Simulation summary

## heavily doped Si (Fd-3m) with In substituting for 0.781% of the host atoms (3.9×10²⁰ cm⁻³), periodically repeated neutral dopants, lattice constants fixed at the undoped r2SCAN values, no SOC
DFT (r2SCAN) results
remark: not checked against measurements
εv − εF for the undoped host with a jellium background at matched hole concentration: 0.164 eV

## zinc monoxide (ZnO), C_O center, μ_tot(q = +6) = 0 μB, μ_tot(q = +5) = 1 μB, q = +6 in a metastable atomic configuration
DD-r2SCAN results
remark: one charge is never the lowest (negative U); an unsure charge correction; one vibration describes it poorly; such barriers missed their lab check, and real ones can be far lower
classical hole-capture energy barrier from the crossing of the configuration-coordinate curves, initial charge +5: 0.03 eV

## amorphous In-Ga-Zn oxide (In:Ga:Zn = 5:1:6), Zn atom (bonded to 4 O; 3.74 Å from the defect) at an O vacancy with one H 2.7 Å away (charge -1; as H on metal; the missing O was bonded to 1 In, 1 Ga and 1 Zn; the metals nearest to the vacant site are Ga at 1.6 Å, Zn at 1.7 Å, In at 2.3 Å, Zn at 3.2 Å and Zn at 3.7 Å)
DFT (r2SCAN) results
remark: such values missed their lab check; a learned potential made the glass; it may ionize in a larger cell; metals trap two of the electrons, and in HSE06 such forms are almost never as stable as charge +1
⁶⁷Zn quadrupolar coupling constant C_Q: 28.3 MHz
quadrupole asymmetry parameter η: 0.48

## amorphous Al2O3 with 7.2 OH per nm², band of the Al-O stretch of OH bonded to Al (mixed with the motion of the slab's own bonds; the higher in wavenumber of 2 such; one mode per cell) at the reacting site before the step O-H* + HfCl4 → O-HfCl3* + HCl, 1.1 nm² cell
rev-vdW-DF2 results
remark: one small patch, and a learned potential made the glass; other bonds also changed, which the equation doesn't show
mean length of the bonds involved in the stretch: 1.730 angstrom

## third TS of the aqueous Si(OH)2F-OSi(OH)3 + HF reaction (Si-O bond-breaking pathway, cluster model of SiO2), 1 further explicit water, etchant at 1 mol/L, associative path; at this point: 2 H transfers
ωB97M-V/SMD//B3LYP-D4 results
WBI(Si–O_leaving): 0.47
IAO partial charge of the central Si: 1.97 e
leaving-oxygen IAO charge: -0.96 e

## α-quartz silicon(IV) oxide [P3221], P_Si–Hf_Si pair, most favourable atomic arrangement for each defect charge
hybrid DFT (HSE06) results
remark: not checked against measurements
variation in defect formation energy with Fermi level at the top of the valence band, charge state +1, isotropic volume change of -1.5%: 41 meV
variation in defect formation energy with Fermi level at the top of the valence band, charge state +1, isotropic volume change of +1.5%: -34 meV
ΔE_form (-2% biaxial strain, (001) plane, q = +1, EF at VBM): 93 meV
ΔE_form (+2% biaxial strain, (001) plane, q = +1, EF at VBM): -62 meV
change in defect formation energy at -1% strain under uniaxial stress along [100] for charge state +1, most favorable orientation, Fermi level at the VBM: -42 meV
change in defect formation energy at +1% strain under uniaxial stress along [100] for charge state +1, most favorable orientation, Fermi level at the VBM: -45 meV

## cubic boron monoarsenide, Ni_i center, most stable configuration on the diffusion path
DFT (PBEsol) results
remark: not checked against measurements
defect relaxation volume for q = 0: 7.9 Å3

## amorphous Si40O40N18C10H14 cell representing SiOCN with 11 at.% H, reaction Si-N + CH3OH → Si-OCH3 + H-N of one molecule with one Si-N bond, at one 1.72 Å bond picked for a low transition state, with the attacked Si bonded to 1 O and 3 N, and the leaving N to 1 H and 2 Si at angles of 116° and 116° to the bond, at the transition state
r2SCAN+rVV10 results
remark: the glass is a bond-switching model; the attacked bond doesn't fully break
imaginary vibrational frequency with the remaining glass atoms frozen: 1064 cm^-1
Si···N separation of the attacked centre and the leaving atom: 1.86 angstrom
separation between the Si under attack and the incoming molecule's O: 1.90 angstrom
d(O_molecule–H_transferred): 1.17 angstrom
d(N_leaving–H_transferred): 1.34 angstrom

## a-InGaO (In:Ga = 3:1), O atom (bonded to 2 In and 1 Ga; 2.98 Å from the defect) at an O vacancy (charge 0; the missing O was bonded to 2 In and 2 Ga; nearest metals Ga at 1.5 Å, Ga at 1.7 Å, In at 2.5 Å, In at 2.7 Å and In at 3.6 Å)
LAK on r2SCAN geometries results
remark: such values missed their lab check; a learned potential made the glass
¹⁷O NMR quadrupolar coupling parameter C_Q: 4.81 MHz

## elementary step Ru(1,3-cyclohexadiene)* + O* → Ru(cyclo[CH2CHCHCHCHCH])* + OH* over Ru(10-15), chd: 1,3-cyclohexadiene
harmonic transition-state theory on r2SCAN+rVV10//rev-vdW-DF2 results
remark: the same calculation in rev-vdW-DF2 missed its lab check on barriers; an adsorbate's ring lies on the surface, and has nearly left its metal; the barrier may be far too high, as the path may not begin at the reactant's lowest pose
log10 of the reverse rate coefficient in s⁻¹ per surface site at 300 °C, for unit coverages of the reacting species: 0.8

## F-for-O substitution in amorphous In-Zn oxide with 2 In to every 1 Zn, net charge +1, twofold-coordinated fluoride, F–In distances 2.11 and 2.13 Å
DFT (r2SCAN) results
remark: a learned potential made the glass
highest defect-mode frequency in the harmonic, fixed-host approximation: 453 cm^-1
atoms-in-molecules (AIM) charge on that fluorine atom: -0.79 e

## gaseous MoCl(CO), name: carbonylchloromolybdenum
G0W0@ωB97X-D3(BJ)//ωB97X-D3(BJ) results
remark: not checked against measurements
binding energy of occupied level 13, counted from the highest, with levels of like energy grouped: 35.9 eV

## monoclinic zirconium(IV) oxide [P21/c], Mn_Zr center, charge +2, spin 1/2, about C1 symmetry, nucleus: O with 1 Mn at 1.87 Å and 2 Zr at 2.10 Å, 1.87 Å from the atom with the most spin
PBEsol on HSE06 geometries results
remark: the ground state is unsure; may be spin-contaminated
a_iso(¹⁷O): -0.06 MHz
uniaxial hyperfine constant b of the oxygen-17 nucleus (A∥ = a + 2b): 10.9 MHz
¹⁷O CQ: -3.84 MHz
integrated spin magnetization in the atom's Voronoi volume: 0.032 electrons

## a-SiC:H with 42 at.% H (modeled as Si40C44H60), reaction Si-CH3 + CH3OH → Si-OCH3 + CH4 of one molecule with one Si-CH3 bond, at the bond with the lowest TS energy found
r2SCAN+rVV10 results
remark: barely checked against measurements; the glass is a bond-switching model; probably about 0.2 eV too low, to judge by coupled cluster on molecules
ΔE‡ relative to the molecule's lowest minimum beside the bond: 1.50 eV

## solid Ag(C10H10F7O2)(PEt3) (C10H10F7O2 has SMILES CC(C)(C)C(=O)C=C([O-])C(F)(F)C(F)(F)C(F)(F)F), molecular crystal, space group Pbcn, 8 formula units per primitive cell
r2SCAN-D4//rev-vdW-DF2 results
remark: the same calculation in rev-vdW-DF2 missed its lab check on differences between like compounds; melting and decomposition are ignored; this method overstates metal-organics' vapor pressures, on average over tenfold; a very soft mode may overstate the entropy and pressure
log10(p_vap/Pa) at 100 °C: 0.7

## bare GaN(10-10), ordered monolayer of the carboxylic acid C7H6O2 (R-COOH → RCOO* + H*, R = phenyl, H* on a surface anion), 4.06 molecules per nm², 2 per cell
rev-vdW-DF2 results
remark: this kind of calculation missed its lab check; such tilts were far too large
average chain tilt angle with respect to the surface normal: 31 °